DFT results

Crystal; Symmetry; Case; Functional; Remark; Result
Y2CN2O2; P-3m1, #164; +3% biaxial strain parallel to (0001), zero out-of-plane strain; GGA-PBEsol; -; "energy relative to the unstrained cell 19.38 meV/atom; mean in-plane stress, positive in tension 7.293 GPa"
TaW2ReP4; C2, #5; -; HSE; doubtful: it includes the strain energy of another functional's geometry; formation energy -0.55 eV per atom
WTlOI2Br2; C2/m, #12; -; r²SCAN; -; density of states within about 0.4 eV of the Fermi level 0.514 states/eV per atom
ordered Ga0.875Al0.125Te; P3m1, #156; -; r2SCAN+D3(BJ); -; formation energy -0.42 eV per atom